With DD-r2SCANH, we obtain for Si substituting for Sn in Sr3Sn2O7 (space group Cmcm) (12.5% Si) a theoretical largest eigenvalue gap in the neighborhood of the Fermi level of 5.350 eV and a theoretical E$_{gap}$ (HOMO-LUMO) of 5.350 eV.
In the lab, undoped MgBi2O6 (trirutile, P42/mnm) shows a band gap of 1.61 eV. Calculations on Sb substituting for Bi in MgBi2O6 (space group P42/mnm) (12.5% Sb) with r2SCAN+D3(BJ) yield a theoretical largest eigenvalue gap in the neighborhood of the Fermi level of 0.282 eV and a theoretical E$_{gap}$ (HOMO-LUMO) of 0.282 eV.
With HSE06+D3(BJ), we obtain for trigonal HfZr$_{2}$SnSe$_{8}$ (space group No. 164) a theoretical largest eigenvalue gap in the neighborhood of the Fermi level of 0.982 eV and a theoretical E$_{gap}$ (HOMO-LUMO) of 0.982 eV.
Calculations on a neutral S-on-Se antisite in Pb4S2SeTe (space group R-3m) (32-atom cell) with r2SCAN yield a theoretical largest eigenvalue gap in the neighborhood of the Fermi level of 0.775 eV and a theoretical E$_{gap}$ (HOMO-LUMO) of 0.775 eV.
Calculations on the neutral point defect Vac$_\text{Te}$ (site 3 of 6) in trigonal Mg$_{2}$HgZn$_{3}$Te$_{6}$ (space group No. 156) (36-atom simulation cell) with vdW-DF-cx yield a theoretical largest eigenvalue gap in the neighborhood of the Fermi level of 1.418 eV and a theoretical E$_{gap}$ (HOMO-LUMO) of 1.418 eV.
Calculations on the point defect Ge$_\text{Sb}$ (site 1 of 2) in triclinic Al$_{5}$PSb$_{2}$As$_{2}$ (space group No. 1) (1 out of 6) with LDA yield a theoretical largest eigenvalue gap in the neighborhood of the Fermi level of 0.523 eV and a theoretical E$_{gap}$ (HOMO-LUMO) of 0.000 eV.
With HSE06, we obtain for the neutral point defect Vac$_\text{F}$ (site 2 of 3) in monoclinic ZnInF$_{5}$ (space group No. 15) (28-atom simulation cell) a theoretical largest eigenvalue gap in the neighborhood of the Fermi level of 4.706 eV and a theoretical E$_{gap}$ (HOMO-LUMO) of 0.000 eV.
With DSH, we obtain for the point defect Au$_\text{Ta}$ (site 1 of 2) in hexagonal SrTa$_{4}$O$_{11}$ (space group No. 182) (1 out of 8) a theoretical largest eigenvalue gap in the neighborhood of the Fermi level of 4.157 eV and a theoretical E$_{gap}$ (HOMO-LUMO) of 4.157 eV.